Simulation summary

* monoclinic Na3Dy5Cl18 (Pm): r2SCAN ρ 4.20 g/cm^3, energy relative to competing phases 52 meV atom⁻¹
* cubic AcPo (Fm-3m): PBE ρ 8.96 g/cm^3, atomization energy per atom 4.21 eV atom⁻¹, density of states at the Fermi level 0.73 per eV per atom
* CePH (P63/mmc): r2SCAN+rVV10 ρ 5.94 g/cm^3, energy relative to competing phases 24 meV atom⁻¹, atomization energy per atom 4.54 eV atom⁻¹
* monoclinic Na4B2O5 (C2/c): r2SCAN ρ 2.63 g/cm^3, atomization energy per atom 5.01 eV atom⁻¹
* vacancy-ordered double perovskite cesium tellurium chloride: r2SCAN+rVV10 ρ 3.60 g/cm^3, energy relative to competing phases -107 meV atom⁻¹, atomization energy per atom 2.94 eV atom⁻¹; vs experimental value: density = 3.51 g/cm³ (cubic)
* Na2PbF6 (P-31m): r2SCAN+rVV10 ρ 4.86 g/cm^3, energy relative to competing phases -36 meV atom⁻¹, atomization energy per atom 3.79 eV atom⁻¹
* monoclinic Li2ThTe3 (C2/m): r2SCAN+rVV10 ρ 5.30 g/cm^3, energy relative to competing phases 58 meV atom⁻¹, atomization energy per atom 4.09 eV atom⁻¹
* bismoclite (bismuth oxychloride): r2SCAN+rVV10 ρ 7.76 g/cm^3, energy relative to competing phases -121 meV atom⁻¹, atomization energy per atom 3.74 eV atom⁻¹; vs experimental value: density = 7.7 g/cm³ (bismoclite, calculated from X-ray cell)